Calculated properties

CCSD(T)//ωB97X-D3(BJ) gives the gas-phase dissociative electron attachment e⁻ + GeBr3 → GeBr2⁻ + Br (remark: not checked against measurements) a thermochemical threshold energy at 0 K of -0.22 eV.

r2SCAN ΔSCF on r2SCAN+rVV10 geometries gives a Si atom (in C3H7Cl2Si; bonded to C and 2 Cl, and to Ru of the surface) of reacted Si(nPr)Cl3 (split into C3H7Cl2Si (on Ru) and Cl (on Ru)) on clean Ru(0001) surface (surface coverage 0.99 nm⁻²) (remark: not checked against measurements; other products may be lower) a core-level Si 2p3/2 binding-energy shift (relative to Si bonded to C and 3 Cl in gaseous Si(nPr)Cl3, after adding the adsorbate-free surface's work function) of -3.08 eV, an initial-state part of the Si 2p3/2 shift (relative to Si bonded to C and 3 Cl in gaseous Si(nPr)Cl3, after adding the adsorbate-free surface's work function) of -0.37 eV and a final-state (screening) part of the Si 2p3/2 shift (relative to Si bonded to C and 3 Cl in gaseous Si(nPr)Cl3, after adding the adsorbate-free surface's work function) of -2.71 eV.

B2GP-PLYP-D3(BJ)//ωB97X-D3(BJ) gives gaseous PtO (name: platinum monoxide) (remark: not checked against measurements) a vertical ionization energy of 10.11 eV.

r2SCAN gives t-Hf0.25Zr0.75O2:Y (P42/nmc) with 12.5% Y on the cation sublattice and 3.12% charge-compensating V_O on the O sublattice (zero pressure, one Zr21Hf7Y4O62 SQS) (remark: not checked against measurements; the tetragonal cell is distorted, and is tetragonal only on average) a mean optical permittivity of 4.84.

rev-vdW-DF2 predicts that the band of the antisymmetric C-H stretch of CH2 bonded to two C (mixed with the antisymmetric C-H stretch of CH3 bonded to C; one mode per cell) at the reacting site after the step O-H* + Si(nPr)(OMe)3 → O-Si(nPr)(OMe)2* + MeOH on hydroxylated α-cristobalite SiO2(101) (single silanols, 4.9 OH/nm²) (computational cell 1.6 nm² in area) (remark: not checked against measurements; the product may have lower forms) has an infrared intensity (per cell, field normal to the surface) of 1.3 km/mol.

ωB97M-V//ωB97X-D3(BJ) gives the RhFCl + F⁻ channel of DEA to gaseous RhF2Cl (remark: not checked against measurements) a thermochemical threshold energy at 0 K of -0.59 eV.

r2SCAN gives interstitial Co in α-Al2O3 in R-3c (net spin 0 μB at charge +3 and 1 μB at charge +2, in a metastable form at charge +2) (remark: such energies were too low in their lab check) a vertical emission energy if radiative (electron capture at charge +3) of 3.90 eV, a vertical photoionization energy (electron release from charge +2) of 6.79 eV, a vertical emission energy if radiative (hole capture at charge +2) of 0.36 eV and a vertical photoionization energy (hole release from charge +3) of 3.25 eV.

RPBE//r2SCAN+rVV10 gives the reaction Cu(CO)* + 2 Cl* → Cu vacancy + CuCl2(CO)(g) at a top Cu atom (originally bonded to 4 Cl) on (001) surface of CuCl2 (periodic surface cell, 1.67 nm² in area) (remark: not checked against measurements; a lower magnetic state may exist; an electron also moves, which the equation doesn't show; its electronic state is in doubt) a desorption energy of the etch product of 0.61 eV.

HSE06-D3(BJ) on r2SCAN+rVV10 geometries predicts that an antiparallel bilayer of GaSe-type AlS on H-MoTe2 midway between AbA BaaB and AbA CbbC stacking (anion positions in capital letters, lowest plane first, strained to remove the lattice mismatch) (remark: not checked against measurements) has an electrostatic potential step (vacuum above minus below) of 59.4 mV.

r2SCAN predicts that interstitial H near the orthorhombic Hf0.5Zr0.5O2(100)/amorphous SiO2 interface (4.1 Å into the orthorhombic Hf0.5Zr0.5O2 from interface 2, bonded to 1 O at charge +1, bonded to 1 Hf + 2 Zr at charge -1, Fermi level at the VBM of orthorhombic Hf0.5Zr0.5O2, against H2 molecules) (remark: one site in one model; not checked against measurements) has a formation energy (charge -1) of 4.31 eV.

r2SCAN predicts that hexagonal SiC (4H, P6₃mc) containing 7.6×10²⁰ Ga atoms/cm³ in place of 1.56% of the C atoms (charge-neutral periodic doping, hexagonal site bonded to 4 silicon atoms, cell fixed to the undoped r2SCAN lattice, dopant site symmetry 3m, no spin-orbit interaction) (remark: not checked against measurements; another form is close in energy, and other methods may prefer it; one dopant per cell can't show mixed charge states) has a number of free carriers per dopant in the host's bands of 0.00.

LAK ΔSCF on r2SCAN geometries gives an O atom (bonded to 2 Zr at 1.99 to 2.16 Å and 1 Ti at 2.03 Å; 2.0 Å into the amorphous ZrO2 from the electrode's outer plane) in a stack of amorphous ZrO2 sandwiched between TiN(001) electrodes (remark: atoms' shifts narrowly missed their lab check; one small model of the interface; the stack has a lower, rebuilt form; the oxide's binding energies are probably too high) a core-level O 1s binding energy (from the Fermi level, calibrated to one measured line) of 530.47 eV.

HISS gives O at an interstitial site in amorphous In-Ga oxide (In:Ga = 1:1 at. ratio) (at a site where it rests at charge 0 as a peroxide ion, with O bonded to Ga at 1.96 Å, Ga at 2.01 Å, and O bonded to Ga at 1.89 Å) (remark: a learned potential made the glass; not checked against measurements, and a related check on crystals missed; one site in one model) a transition level below conduction band (0/-2) of 1.32 eV and a transition level above valence band (0/-2) of 2.22 eV.

BEEF-vdW on rescaled rev-vdW-DF2 geometries gives a single Ta impurity on a lattice site in the uppermost plane of the stepped (321) surface of Mo (remark: the same calculation in rev-vdW-DF2 missed its lab check on pure metals) a substitution energy (Ta taken from solid Ta, Mo returned to solid Mo) of -0.24 eV and a segregation energy (from the like site 4.0 Å deep, negative if this site is favored) of 0.27 eV.

HSE06-D3(BJ)//r2SCAN+rVV10 predicts that Mo(CO)6 adsorbed on a full inhibitor layer of butylamine (bound by BuNH2 → C4H11N*; 1.7 per nm²) on amorphous Si3N4 with 4.3 NH2 and 4.3 NH per nm² (1.16 nm² cell) (remark: not checked against measurements; one patch of a glass that a learned potential made; the slab has a lower form) has a molecular adsorption energy (negative if bound) of -0.63 eV.

r2SCAN+rVV10//PBE0-D3(BJ) predicts that the gas-phase reaction Al(Me-amd)(CH3)2 → Al(CH3)3 + CH3NCNCH3 (Me-amd: N,N'-dimethylacetamidinate) (remark: not checked against measurements) has a reaction enthalpy at 298 K of 268.2 kJ/mol.

r2SCAN+rVV10//rev-vdW-DF2 gives the H2 adsorbate on the Si termination of HfSi(210) (axis convention b < c < a) (remark: the same calculation in rev-vdW-DF2 missed its lab check on binding energies) a harmonic free energy of adsorption at 10 Pa (200 °C) of 0.53 eV, a harmonic free energy of adsorption at 10 Pa (300 °C) of 0.72 eV and a harmonic free energy of adsorption at 10 Pa (400 °C) of 0.91 eV.

HSE06 predicts that a vacancy on the silicon sublattice (VSi) in ZrSiO4 in I41/amd (lowest-energy configuration for each charge state) (remark: the same atoms are lower as another defect; a doubtful state; not checked against measurements) has a transition level above valence band (0/-1) of 2.28 eV, a pressure coefficient of the transition level's height above the valence band (0/-1) of -1 meV/GPa and a pressure coefficient of the transition level's depth below the conduction band (0/-1) of 29 meV/GPa.

PBE0-D3(BJ) on r2SCAN+rVV10 geometries predicts that the reaction Si-C + H2O → Si-OH + H-C of one molecule with one Si-C bond in hydrogenated amorphous silicon carbonitride (SiCN:H) with 39% H (modelled as Si36N22C28H54) (at one 1.91 Å bond picked for a low transition state, with the attacked Si bonded to 1 N and 3 C, and the leaving C to 4 Si at angles of 99°, 102° and 108° to the bond) (remark: the glass is a bond-switching model) has a theoretical gap of the cell at Γ (before the molecule comes) of 5.46 eV, a theoretical gap of the cell at Γ (with the molecule beside it, before it reacts) of 5.46 eV and a theoretical gap of the cell at Γ (in the product) of 5.49 eV.

rev-vdW-DF2 gives splitting of chemisorbed AlBrCl into adsorbed AlCl and a bromine adatom on Al-terminated Al3Ta(110) a Al-Br distance in the transition state (breaking bond) of 5.00 Å, a magnitude of the transition state's imaginary frequency (rigid slab) of 16 cm-1, a net Bader charge on the adsorbate in the transition state of -0.72 e and a zero-point correction to the forward barrier of -0.01 eV.

r2SCAN ΔSCF on r2SCAN+rVV10 geometries predicts that a Cl atom (in Cl4Si2; bonded to Si, and to Zr of the surface) of reacted Si2Cl6 (split into Cl4Si2 (on O and Zr) and 2 × Cl (on Zr)) on bare m-ZrO2(-111) surface (surface coverage 0.75 nm⁻²) (remark: not checked against measurements; other products may be lower) has a core-level Cl 2p3/2 binding-energy shift (relative to Cl bonded to Si in gaseous Si2Cl6) of -0.86 eV, an initial-state part of the Cl 2p3/2 shift (relative to Cl bonded to Si in gaseous Si2Cl6) of 0.33 eV and a final-state (screening) part of the Cl 2p3/2 shift (relative to Cl bonded to Si in gaseous Si2Cl6) of -1.19 eV.

r2SCAN gives the 13 non-hydroxyl O atoms (those within 4 Å of the defect) at interstitial H (charge +1; as a hydroxyl; nearest metals Zn at 2.2 Å, Zn at 2.4 Å, Zn at 2.7 Å, In at 2.7 Å and In at 2.9 Å) in amorphous InGaZnO4 (a-InGaZnO4) (remark: not checked against measurements; a learned potential made the glass; without the cell's charged background, about 0.2 eV higher per unit of positive charge) a mean initial-state O 1s binding-energy shift (relative to the same atoms without the defect) of 0.16 eV.

HSE06 predicts that Sn on Si's site next to a vacancy of Si in diamond cubic Si in Fd-3m (net spin 2 μB at charge 0 and 1 μB at charge -1) (remark: it has rearranged away from the named sites; the spin is unsure; from an extrapolated curve; such barriers missed their lab check, and real ones can be far lower) has a classical capture barrier from the configuration-coordinate curves (electron capture at charge 0) of 0.79 eV.

DD-PBE0 on HSE06 geometries predicts that the aluminum–vacancy complex (AlHf–VO) in ordered Hf0.5Zr0.5O2 in Pc (polar orthorhombic phase, Hf and Zr in alternate (001) planes, charge 0, spin 1/2, on the O site with 2 Hf and 2 Zr at a mean 2.19 Å, about C1 symmetry, nucleus: Zr with 6 O at 2.03 to 2.26 Å, 3.52 Å from the atom with the most spin) has a net spin on the atom (in its Voronoi cell) of 0.240 electrons.